Task: estimate the r2SCAN result for orthorhombic Ni₁₄IrSn (Amm2).
Answer: energy of formation 0.04 eV/atom

Task: estimate the r2SCAN result for monoclinic La₂Ir₂Si (C2/c).
Answer: electrons per atom (filled shells, Si 3p) 2.7 and band centre from the Fermi level (filled shells, Si 3p) -3.62 eV

Q: What does r2SCAN give for tetragonal Pd₂AgAl (P4/mmm)?
A: The permittivity at 633 nm (ε1) is -9.7 and the permittivity at 633 nm (ε2) is 9.5.

Q: What does HSE06 give for monoclinic K₃Ca₂MoO₆ (C2/m)?
A: The calculated least direct gap is 2.02 eV.